PET-OMAD-S (machine-learned potential) gives Al5P3Sb2 (space group Imm2) a formation energy of -0.35 eV per atom.
HISS gives ordered Hf₀.₂₅Zr₀.₂₅Ti₀.₅S₂ (space group P3m1) (uniaxial strain ∥ [112̄0]: -1%) a calculated smallest direct gap of 1.626 eV.
PBEsol+DMFT predicts that HfRhPtGa (space group I-4m2) has a largest lasting moment of a d shell in the paramagnet of 0.003 μB, a largest instantaneous moment of a d shell of 1.200 μB and a mass enhancement of the quasiparticles of 1.030.
r2SCAN+rVV10 gives Sn₄S₅O (space group Cm) a volume of 24.1 Å³ per atom.
HSEsol+SOC gives cadmium zinc oxide (Cd₃Zn₄O₇) (space group R3m) a volume of 13.2 Å³ per atom.
HSE03+SOC gives In₄NAs₃ (space group Pmm2) (same cell size and shape as In₄NP₃) a density of states within about 0.2 eV of the Fermi level of 0.021 states/eV per atom.
HSE06 hybrid DFT predicts that ordered Ga₀.₆In₀.₄As₀.₈Sb₀.₂ (space group Imm2) has a calculated smallest direct gap of 0.328 eV.
r2SCAN meta-GGA gives tantalum niobium nitride (TaNbN) (space group P3̄m1) a resistivity at 300 K of 18.9 μΩ cm.
AK13 predicts that stannite-type copper zinc silicon sulfide has a mean electron effective mass of 0.37 electron masses.
r2SCAN meta-GGA predicts that BiSbO₃ (space group Pna2₁) has a lattice constant a of 5.543 Å, a lattice constant b of 12.65 Å, a lattice constant c of 5.055 Å, a density of 7.095 g/cm³, a mean distance to the nearest neighbour of 2.017 Å and a shortest distance from Sb to its first shell of neighbours of 1.960 Å.
rev-vdW-DF2 predicts that tin iron germanide (SnFe₃Ge₂) (space group P6/mmm) (uniaxial strain ∥ [112̄0]: -1%) has a density of states within about 0.2 eV of the Fermi level of 1.098 states/eV per atom, a spin polarisation near the Fermi level of -44.65 % and a largest spin moment on one atom of 1.432 μB.
r2SCAN+SOC gives Sr2IrPtGe6 (space group Amm2) a volume of 20.4 Å³ per atom.
DFT (PBEsol) predicts that LaYCu2 (space group Fm-3m) has a lowest optical phonon at the zone centre (negative if imaginary) of 67.97 cm⁻¹.
r2SCAN meta-GGA gives In₂GeS (space group I4̄2d) (remark: doubtful) a hole mass (harmonic mean over directions) of 0.096 m_e.
MACE-MPA-0 (machine-learned potential) predicts that ordered MgNi₂As₀.₅P₁.₅ (space group Amm2) has a lowest optical phonon at the zone centre (negative if imaginary) of 36.20 cm⁻¹.
HSE06 hybrid DFT gives Ga₂Zn₂VZrHf₂ (space group C222) a volume of 17.1 Å³ per atom.